First-principles data

Task: estimate the r2SCAN+rVV10 result for the reaction [C4H9S]* + Hf(OtBu)4 → OtBu* + [C4H9S]Hf(OtBu)3* (Hf(OtBu)4 = tetrakis(tert-butoxo)hafnium) at a full inhibitor layer of butanethiol (bound by BuSH → C4H9S* + ½ H2; 6.1 per nm²) on pristine Cu(111) (surface cell area 1.48 nm²) (remark: a surface atom is drawn up, over an unknown barrier; an inhibitor lifts off the surface, over an unknown barrier; an unconfirmed saddle).
Answer: net Bader charge of the reacting Cu atom at the TS 0.48 e, net Bader charge of the reacting S atom at the TS -0.53 e, net Bader charge of the reacting Hf atom at the TS 2.51 e and net Bader charge of the reacting O atom at the TS -1.16 e